DFT results

aqueous [Ni(C₄H₅NO₄)(H₂O)₃] complex, octahedral, triplet, ligand bound by 1 amine N and 2 carboxyl O; ligand, in any protonation state: L-aspartate
functional: B3LYP-D4/C-PCM with no outer waters
highest harmonic wavenumber: 3829 cm-1

C₆H₄O₂²⁻ in aqueous solution, singlet; ligand, in any protonation state: catecholate
functional: B3LYP-D4/C-PCM with no outer waters
highest harmonic wavenumber: 3164 cm-1

[Bi(C₄H₄O₆)(H₂O)₅]⁺(aq), distorted pentagonal bipyramidal, singlet, ligand bound by 1 alcohol O and 1 carboxyl O, protonated at alcohol O and carboxyl O; ligand, in any protonation state: L-tartrate
functional: B3LYP-D4/C-PCM with no outer waters
highest harmonic wavenumber: 3831 cm-1

aqueous [Ru(C2H2O2S)(H2O)4]⁺, octahedral, doublet, ligand bound by 1 carboxyl O and 1 thiol S; ligand, in any protonation state: thioglycolate
functional: B3LYP-D4/C-PCM with no outer waters
highest harmonic wavenumber: 3807 cm-1

aqueous [Co(C₂H₃O₂)₂(H₂O)₄] complex, octahedral, quartet, ligand bound by 2 carboxyl O; ligand, in any protonation state: acetate
functional: B3LYP-D4/C-PCM with no outer waters
highest harmonic wavenumber: 3830 cm-1

[GeF₄(OH)₂]²⁻ dianion in the aqueous phase, six-coordinate octahedral, total spin 0
functional: B3LYP-D4/C-PCM with no outer waters
highest harmonic wavenumber: 3810 cm-1

[FeF₄]²⁻ dianion in the aqueous phase, distorted tetrahedral, quintet
functional: B3LYP-D4/C-PCM with no outer waters
highest harmonic wavenumber: 422 cm-1

Bi(C₂H₈N₂)(H₂O)₅³⁺ (aq), distorted pentagonal bipyramidal, singlet, ligand bound by 2 amine N; ligand, in any protonation state: ethylenediamine
functional: B3LYP-D4/C-PCM with no outer waters
highest harmonic wavenumber: 3828 cm-1

aqueous [B(OH)₃] complex, trigonal planar, singlet
functional: B3LYP-D4/C-PCM with no outer waters
highest harmonic wavenumber: 3806 cm-1

aqueous [Mn(C2H7NO)(H2O)4]²⁺, octahedral, sextet, ligand bound by 1 alcohol OH and 1 amine N, protonated at coordinated alcohol O; ligand, in any protonation state: ethanolamine
functional: B3LYP-D4/C-PCM with no outer waters
highest harmonic wavenumber: 3831 cm-1

aqueous [YF₂(OH)(H₂O)₄] complex, capped octahedral, singlet
functional: B3LYP-D4/C-PCM with no outer waters
highest harmonic wavenumber: 3841 cm-1

C₂H₈NO(1+) (solvent: water), singlet, protonated at alcohol O and amine N; ligand, in any protonation state: ethanolamine
functional: B3LYP-D4/C-PCM with no outer waters
highest harmonic wavenumber: 3797 cm-1

Ru(C₇H₅O₂)(H₂O)₅²⁺ (aq), octahedral, doublet, ligand bound by 1 carboxyl O; ligand, in any protonation state: benzoate
functional: B3LYP-D4/C-PCM with no outer waters
highest harmonic wavenumber: 3788 cm-1

[Ga(C₂O₄)₂(H₂O)₂]⁻(aq), octahedral, singlet, ligand bound by 4 carboxyl O; ligand, in any protonation state: oxalate
functional: B3LYP-D4/C-PCM with no outer waters
highest harmonic wavenumber: 3799 cm-1

[TaO(OH)₄(H₂O)]⁻(aq), distorted octahedral singlet complex
functional: B3LYP-D4/C-PCM with no outer waters
highest harmonic wavenumber: 3838 cm-1

aqueous [Ba(C2H6O7P2)(H2O)6], distorted capped square antiprismatic, singlet, ligand bound by 1 alcohol OH and 2 phosphoryl O, protonated at coordinated alcohol O and phosphoryl O ×2; ligand, in any protonation state: 1-hydroxyethane-1,1-diphosphonate
functional: B3LYP-D4/C-PCM with no outer waters
highest harmonic wavenumber: 3851 cm-1

[TeOF₆]²⁻ dianion in the aqueous phase, seven-coordinate pentagonal bipyramid, singlet spin state
functional: B3LYP-D4/C-PCM with no outer waters
highest harmonic wavenumber: 748 cm-1

aqueous [NiCl(OH)(H₂O)₄] complex, triplet state, octahedral geometry
functional: B3LYP-D4/C-PCM with no outer waters
highest harmonic wavenumber: 3822 cm-1

aqueous [Co(SO₄)(H₂O)₅] complex, octahedral, quartet, ligand bound by 1 sulfuryl O; ligand, in any protonation state: sulfate
functional: B3LYP-D4/C-PCM with no outer waters
highest harmonic wavenumber: 3828 cm-1

aqueous [Zn(HCO3)(OH)(H2O)3], trigonal bipyramidal, singlet, ligand bound by 1 O, protonated at O; ligand, in any protonation state: carbonate
functional: B3LYP-D4/C-PCM with no outer waters
highest harmonic wavenumber: 3831 cm-1

HfF(OH)(H₂O)₅²⁺ (aq), distorted pentagonal bipyramidal, singlet
functional: B3LYP-D4/C-PCM with no outer waters
highest harmonic wavenumber: 3838 cm-1

C₂H₆NO₂(1+) (solvent: water), singlet, protonated at O on N, amide N and carbonyl O; ligand, in any protonation state: acetohydroxamate
functional: B3LYP-D4/C-PCM with no outer waters
highest harmonic wavenumber: 3666 cm-1

aqueous [In(CN)(H2O)6]²⁺, pentagonal bipyramidal, singlet, ligand bound by 1 C; ligand, in any protonation state: cyanide
functional: B3LYP-D4/C-PCM with no outer waters
highest harmonic wavenumber: 3817 cm-1

[Y(HO₂)(OH)(H₂O)₅]⁺(aq), distorted dodecahedral, singlet, ligand bound by 1 O and 1 OH, protonated at coordinated O; ligand, in any protonation state: peroxide
functional: B3LYP-D4/C-PCM with no outer waters
highest harmonic wavenumber: 3851 cm-1